Simulation summary

| Crystal | Case | Method | Remark | Initial-state Zn 1s binding-energy shift (relative to its element's mean in the defect-free film) [eV] | Initial-state Zn 1s binding-energy shift (relative to the same atom without the defect) [eV] |
|---|---|---|---|---|---|
| a-InGaZnO₄ obtained at a quenching rate of 3 K ps⁻¹ | Zn atom (bonded to 4 O; 3.75 Å from the defect) at an O vacancy (charge +2; the missing O was bonded to 2 In and 1 Ga; nearest metals In at 2.5 Å, In at 2.6 Å, Ga at 2.6 Å, Ga at 3.2 Å and Zn at 3.2 Å) | DFT (r2SCAN) | not checked against measurements; a learned potential made the glass; without the cell's charged background, about 0.2 eV higher per unit of positive charge; with the core hole its sign may differ | -0.15 | 0.10 |